{"formula": "δ3-molybdenum mononitride", "case": "manganese substituting for molybdenum (Mn_Mo) (site 1 of 2), 1 in 16", "xc": "DFT-r2SCAN", "N(E) within ~0.4 eV of E_F [states/eV per atom]": 0.381}
{"formula": "PRuSrZn", "sg": "P4/nmm", "case": "neutral missing ruthenium atom (v_Ru), 32-atom cell", "xc": "HSEsol", "N(E) within ~0.4 eV of E_F [states/eV per atom]": 0.355}
{"formula": "AuIn", "sg": "P6₃/mmc", "case": "lead substituting for indium (Pb_In), 1 in 16", "xc": "optB88-vdW", "N(E) within ~0.4 eV of E_F [states/eV per atom]": 0.378}
{"formula": "θ-manganese mononitride", "xc": "DFT-PBEsol", "N(E) within ~0.4 eV of E_F [states/eV per atom]": 0.543, "maximum site-projected spin moment [μB]": 2.760, "measured": "MnN (θ, tetragonally distorted rocksalt, I4/mmm): ordered moment = 3.3 μB (for Mn, 298 K, neutron powder diffraction)"}
{"formula": "ZrTiNbN3", "sg": "C2/c", "case": "neutral Zr-on-Nb antisite, 36-atom cell", "xc": "DFT-r2SCAN", "N(E) within ~0.4 eV of E_F [states/eV per atom]": 0.395}
{"formula": "AlPt₂₃Rh₃", "sg": "Imm2", "xc": "optPBE-vdW", "N(E) within ~0.4 eV of E_F [states/eV per atom]": 1.384}
{"formula": "NbFe4Pd", "sg": "F-43m", "case": "neutral Fe vacancy, 24-atom cell", "xc": "DFT-PBEsol", "N(E) within ~0.4 eV of E_F [states/eV per atom]": 1.032, "spin polarization ratio near the Fermi energy [%]": -15.50, "cell spin magnetic moment [μB]": 24.74, "maximum site-projected spin moment [μB]": 2.030}
{"formula": "Al₃Sc₂Zn", "sg": "Pmm2", "case": "neutral missing zinc atom (v_Zn), 36-atom cell", "xc": "r2SCAN+rVV10", "N(E) within ~0.4 eV of E_F [states/eV per atom]": 0.507}
{"formula": "Ba2Pt6GaGe", "sg": "R-3m", "xc": "TM", "N(E) within ~0.4 eV of E_F [states/eV per atom]": 0.394}
{"formula": "RuRh2Co2Al5", "sg": "Cm", "case": "Fe substituting for Al (next to 6 Al, 3 Co, 4 Rh and 1 Ru), 1 in 15", "xc": "DFT-HSE06", "N(E) within ~0.4 eV of E_F [states/eV per atom]": 0.242, "spin polarization ratio near the Fermi energy [%]": 6.80, "cell spin magnetic moment [μB]": 7.657, "maximum site-projected spin moment [μB]": 3.500}
{"formula": "Au12AgIn3", "sg": "Amm2", "case": "neutral Au vacancy (site 2 of 6), 32-atom cell", "xc": "DFT-PBEsol", "N(E) within ~0.4 eV of E_F [states/eV per atom]": 0.311}
{"formula": "In₃S₄", "sg": "I4₁/amd", "case": "gold substituting for indium (Au_In) (4-fold site), 1 in 12", "xc": "rev-vdW-DF2", "N(E) within ~0.4 eV of E_F [states/eV per atom]": 0.220}
{"formula": "YAu4", "sg": "C2/m", "case": "Cd substituting for Au, 1 in 24", "xc": "optB88-vdW", "N(E) within ~0.4 eV of E_F [states/eV per atom]": 0.259}
{"formula": "AuIn₄Pd₇", "sg": "Cm", "case": "far pair", "xc": "DFT-r2SCAN", "N(E) within ~0.4 eV of E_F [states/eV per atom]": 0.325}
{"formula": "BaPtBi", "sg": "P-6m2", "case": "neutral Pt vacancy, 24-atom cell", "xc": "DFT-PBEsol", "remark": "doubtful", "N(E) within ~0.4 eV of E_F [states/eV per atom]": 0.647}
{"formula": "Hf₂Se₈SnZr", "sg": "P2/m", "case": "phosphorus substituting for selenium (P_Se) (site 2 of 4), 1 in 16", "xc": "optB88-vdW", "N(E) within ~0.4 eV of E_F [states/eV per atom]": 0.303}
{"formula": "C₄CrNbTa₂", "sg": "R3m", "case": "manganese substituting for niobium (Mn_Nb), 1 in 4", "xc": "r2SCAN+rVV10", "N(E) within ~0.4 eV of E_F [states/eV per atom]": 0.338, "spin polarization ratio near the Fermi energy [%]": 18.08, "cell spin magnetic moment [μB]": 12.88, "maximum site-projected spin moment [μB]": 3.294}
{"formula": "A15 Nb₃Te", "xc": "DFT (LDA)", "N(E) within ~0.4 eV of E_F [states/eV per atom]": 0.498}
{"formula": "HfMoN₆Zr₄", "sg": "Pm", "xc": "WC", "remark": "doubtful: the average over energy may be far from the value at the Fermi level itself, and can even change the other way", "N(E) within ~0.4 eV of E_F [states/eV per atom]": 0.332}
{"formula": "Ba₅Ga₂SrZn₆", "sg": "P1", "case": "close pair", "xc": "DFT-r2SCAN", "N(E) within ~0.4 eV of E_F [states/eV per atom]": 0.766, "defect–defect interaction energy (negative if attractive) [eV]": -0.007}
{"formula": "MgNi₂Pd₂Pt₄", "sg": "Imm2", "xc": "DFT (LDA)", "N(E) within ~0.4 eV of E_F [states/eV per atom]": 1.333, "spin polarization ratio near the Fermi energy [%]": -2.10, "maximum site-projected spin moment [μB]": 0.049}
{"formula": "Ba₂CuGa₃Ge₄", "sg": "P4̄m2", "case": "neutral germanium-on-gallium antisite (Ge_Ga) (5-fold site), 30-atom cell", "xc": "DFT-PBEsol", "N(E) within ~0.4 eV of E_F [states/eV per atom]": 0.334}
{"formula": "GePPt₅", "sg": "P4/mmm", "xc": "DFT-PBEsol", "N(E) within ~0.4 eV of E_F [states/eV per atom]": 0.461}
{"formula": "In₃Pd₂", "sg": "P3̄m1", "case": "iridium substituting for palladium (Ir_Pd), 1 in 12", "xc": "DFT (LDA)", "N(E) within ~0.4 eV of E_F [states/eV per atom]": 0.334}